Computed values

Within r2SCAN, Fe6CoIr (Cmmm) is found to have a V/N of 12 A^3/atom. Within r2SCAN, Ti2CoZn (P4/mmm) is found to have a calculated VBM–CBM gap of 0.0 eV. Within r2SCAN, Ti6AlBi (Amm2) is found to have a distance between nearest titanium atoms of 2.67 angstrom, a minimum Ti–Al interatomic distance of 2.83 angstrom and a minimum Ti–Bi interatomic distance of 2.85 angstrom. Within r2SCAN, IrSbAs (P21/c) is found to have an energy separation between the two highest valence bands of 0.58 eV. Within r2SCAN, Na4OsN3 (Cc) is found to have a distance to the convex hull of 12 meV/atom, a cohesive energy of 3.57 eV atom⁻¹, a mass density of 4.19 g/cm3 and a formation energy per atom including spin-orbit coupling of -0.219 eV atom⁻¹. Cs2USCl5 (I4mm) was studied in r2SCAN+U shifted to the HSE06 gap, where its refractive index n (λ → ∞) equals 1.81, its high-frequency dielectric constant ε∞ equals 3.27, its refractive index n (λ = 589 nm) equals 1.87, its birefringence in the long-wavelength limit equals 0.143, its birefringence Δn at 589 nm equals 0.189 and its Abbe coefficient equals 16. Ag2In8Sn3 (C2/m) was studied in r2SCAN, where its bandgap calculated with spin–orbit coupling (SOC) equals 0.00 eV. Within r2SCAN, RbSmO2 (R-3m) (remark: 4f levels left out) is found to have a band gap pressure coefficient of 5.3 meV/GPa, a calculated derivative of the band gap with respect to ln V of -0.43 eV, a calculated slope of the minimum direct gap vs. ln(V/V0) of 0.36 eV and a bulk modulus (K) of 80.7 GPa. La2AsN (P2/c) was studied in r2SCAN+rVV10, where its principal component of the electric field gradient at the arsenic site equals -3.18 ×10²¹ V/m², its As-site field-gradient asymmetry parameter equals 0.13, its unsigned quadrupole coupling constant (QCC) of As equals 23.9 MHz, its highest pure quadrupole resonance frequency of arsenic equals 12.0 MHz, its principal component of the electric field gradient at the nitrogen site equals 1.97 ×10²¹ V/m² and its N-site field-gradient asymmetry parameter equals 0.54. Within r2SCAN, Ca2RhPt3Al4 (P-4m2) is found to have an interband imaginary permittivity ε″ at 3 eV of 7.3 and an interband imaginary permittivity ε″ at 5 eV of 5.3. Ba3Sr3Ag4 (Amm2) was studied in r2SCAN, where its Ba 5d contribution to N(EF) in states per eV per Ba atom equals 0.82, its Sr 4d contribution to N(EF) in states per eV per Sr atom equals 0.72 and its Ag 4d contribution to N(EF) in states per eV per Ag atom equals 0.024. The 99Ru Mössbauer parameters of RuOBrCl (Imm2) was studied in r2SCAN+rVV10, where its Ru Mössbauer shift δ (w.r.t. Ru metal) equals -0.32 mm/s, its ruthenium nuclear quadrupole coupling e²Qq equals -0.68 mm/s, its principal component of the electric field gradient at the ruthenium site equals -8.83 ×10²¹ V/m² and its Ru-site field-gradient asymmetry parameter equals 0.20. SrLaMgTaO6 (Pc) was studied in r2SCAN, where its O 2p electron count per atom (filled states) equals 5.0 and its O 2p-band center vs. VBM (occupied states) equals -1.68 eV. Within r2SCAN, FeSn (C2/m) is found to have an avg. Bader charge (Fe) of 0.04 e and an avg. Bader charge (Sn) of -0.04 e. Zr3AlC (Pm-3m) was studied in r2SCAN, where its C11 equals 288 GPa, its C12 equals 69.5 GPa and its C44 equals 71.8 GPa. MgCu5Ge2 (P4/mmm) was studied in r2SCAN, where its ħω_p (intraband, unscreened) equals 5.98 eV, its smallest principal value of unscreened ħω_p equals 5.78 eV, its lowest plasmon frequency equals 15.14 eV, its αs (opaque sample) equals 36 %, its VLT (10 nm film) equals 16 % and its width of the hyperbolic frequency range equals 0.00 eV. Within r2SCAN, Hf2Co7 (Fmmm) is found to have a distance between nearest cobalt atoms of 2.27 angstrom and a minimum Hf–Co interatomic distance of 2.69 angstrom. Within r2SCAN, Ca3Ni6P5 (Pmmn) is found to have a formation energy from the elements of -0.9 eV atom⁻¹. Within r2SCAN, La8CoZn2 (C2/m) is found to have a formation energy from the elements of -0.1 eV atom⁻¹. Sc4Ru2PdSn (R-3m) was studied in r2SCAN, where its avg. Bader charge (Sc) equals 1.52 e, its avg. Bader charge (Ru) equals -1.69 e, its avg. Bader charge (Pd) equals -1.54 e and its avg. Bader charge (Sn) equals -1.14 e. Within r2SCAN+rVV10, Ac2NCl3 (Ibam) is found to have an average atomic basin volume of actinium from Bader analysis of 24.6 Å3, an average atomic basin volume of nitrogen from Bader analysis of 16.3 Å3 and an average atomic basin volume of chlorine from Bader analysis of 30.9 Å3. beta-BaB2O4 was studied in HSE06, where its calculated VBM–CBM gap equals 6.6 eV. In experiments on BaB2O4 (R3c), the band gap is 6.2 eV (β, single crystal, 298 K, direct). Ba3CaTc2N6 (P-3m1) was studied in r2SCAN, where its minimum Tc–N interatomic distance equals 1.77 angstrom, its minimum Ca–N interatomic distance equals 2.44 angstrom and its minimum Ba–N interatomic distance equals 2.79 angstrom. ScTi2AuN (P4/mmm) was studied in r2SCAN, where its ħω_p (intraband, unscreened) equals 2.37 eV, its lowest plasmon frequency equals 13.69 eV, its αs (opaque sample) equals 47 %, its VLT (10 nm film) equals 24 % and its interband ε2 averaged over 800–2500 nm equals 29. Within r2SCAN, ReTc2N (P-6m2) is found to have a bulk resistivity times mean free path along the axis where the product is largest of 10.8 ×10⁻¹⁶ Ω m². Within r2SCAN, Sc4PtAg2In (R-3m) is found to have an unscreened plasma frequency of 3.90 eV, an RMS Fermi velocity of 4.06 ×10⁵ m/s, a ρ·λ of 13.8 ×10⁻¹⁶ Ω m², a minimum plasma frequency of 3.38 eV, a maximum plasma energy ħω_p of 4.13 eV and a product of bulk resistivity and mean free path (ρ0λ) along the optimal axis of 12.5 ×10⁻¹⁶ Ω m². Sr2Sn(OH)8 (P21/c) was studied in r2SCAN, where its shear modulus equals 32.8 GPa, its Young's modulus equals 83.0 GPa, its lateral contraction ratio ν equals 0.26, its mass density equals 3.83 g/cm3, its bulk modulus (K) equals 58.3 GPa and its elastic anisotropy index Aᵁ equals 0.12. Within r2SCAN, the 99Ru Mössbauer parameters of YTaRu2 (P4/mmm) is found to have a Ru Mössbauer shift δ (w.r.t. Ru metal) of -0.07 mm/s, a ruthenium nuclear quadrupole coupling e²Qq of 0.24 mm/s, a principal component of the electric field gradient at the ruthenium site of 3.10 ×10²¹ V/m² and a Ru-site field-gradient asymmetry parameter of 0.00. Within r2SCAN, HfAuGa2 (P4/mmm) is found to have a B0 of 132 GPa. Within r2SCAN, ScNiRhCu (Pmmm) is found to have a Sc 3d contribution to N(EF) in states per eV per Sc atom of 0.33, a Ni 3d contribution to N(EF) in states per eV per Ni atom of 0.64, a Rh 4d contribution to N(EF) in states per eV per Rh atom of 0.67 and a Cu 3d contribution to N(EF) in states per eV per Cu atom of 0.15. Within r2SCAN, Ti6SiBi2 (P-62m) is found to have a net magnetization of 0.0 Bohr magnetons per atom. Within HSE06, ZrNb(PO4)3 (R3c) is found to have a calculated VBM–CBM gap of 4.7 eV.